Computed values

Formula & Space group & System & Functional & Remark & Result \\
\hline
GeSiW & Cmmm & (010)-oriented surface, 8.0 Å thick & DFT (PBE) & doubtful: it includes the strain energy of another functional's geometry & surface energy 1.65 J/m2 \\
Ag$_{4}$Cs$_{3}$KO$_{4}$ & Imm2 & - & DFT-LDA & - & volume 24.2 Å³/atom \\
PtS$_{4}$Se$_{4}$SnV$_{2}$ & - & atomically thin sheet & PET-OMat-S (machine-learned potential) & - & formation energy -0.48 eV/atom \\
Sc2InAlO6 & R3 & - & DFT (PBEsol) & - & lattice constant a 5.227 Å; lattice constant c 13.96 Å \\
ordered Ga$_{0.2}$Al$_{0.8}$P & R3m & (11-20)-oriented surface, 5.8 Å thick & SCAN & - & ionization potential 5.80 eV \\
BiSbTe3 & R3m & sheet, 1 layer & PBEsol+D3(BJ) & - & calculated smallest direct gap 1.045 eV \\
Al$_{2}$InSb$_{3}$ & P3m1 & neutral missing aluminum atom (site 2 of 2), 24-atom supercell, elemental reference states & MACE-MPA-0+D3(BJ) (machine-learned potential) & - & formation energy 1.47 eV \\
Ga3PO7 & R3m & neutral Ga vacancy, 33-atom cell, from the pure elements & DFT (PBE) & doubtful: it includes the strain energy of another functional's geometry & formation energy 9.72 eV \\